*SiH → *H + *Si on Rh(211), Si precoverage 20.6 atoms/nm², 1.07 nm² surface supercell / harmonic transition-state theory on RPBE//rev-vdW-DF2 (remark: the surface itself rearranges; the layer rearranges into a lower form than its reference; the layer has a lower arrangement that the search missed; the barrier may be too high, as the path starts above the reactants' lowest state; counts from the reactant's rearranged layer; the top may be too high, as its layer is in a higher form than the reactant's; a lower path, on which other bonds change too, may exist) / log10(k<sub>f</sub>/s⁻¹) at 200 °C -1.2 / log10(k<sub>f</sub>/s⁻¹) at 300 °C 1.2 / log10(k<sub>f</sub>/s⁻¹) at 400 °C 2.9
H-transfer step from adsorbed CH<sub>3</sub>CH<sub>2</sub>C(O)CHCCHCHCH to the Ru(0001) surface, CH<sub>3</sub>CH<sub>2</sub>C(O)CHCCHCHCH* → CH<sub>3</sub>CHC(O)CHCCHCHCH* + H* / harmonic transition-state theory on RPBE//rev-vdW-DF2 / log10(k<sub>f</sub>/s⁻¹) at 200 °C 9.6 / log10(k<sub>f</sub>/s⁻¹) at 300 °C 10.1 / log10(k<sub>f</sub>/s⁻¹) at 400 °C 10.5 / base-10 logarithm of the per-site reverse rate constant in s⁻¹ at 300 °C and unit coverages 7.2